Calculated properties

- hexagonal Ag1 O2 Rh1 (No. 194), (10-10) facet, against: TiO2: band alignment (HSE06, as a correction to r2SCAN+rVV10) HSE06 electron injection barrier from rutile TiO2 at the most stable facet 1.14 eV, HSE06 valence band offset Ev(rutile TiO2) − Ev(material) -2.38 eV, HSE06 minimum band offset relative to rutile TiO2 -2.38 eV
- hexagonal S2 Sc1 Tl1 (No. 194), (0001) facet, against: TiO2: band alignment (HSE06, as a correction to r2SCAN+rVV10) HSE06 electron injection barrier from rutile TiO2 at the most stable facet 2.47 eV, HSE06 valence band offset Ev(rutile TiO2) − Ev(material) -4.42 eV, HSE06 minimum band offset relative to rutile TiO2 -4.42 eV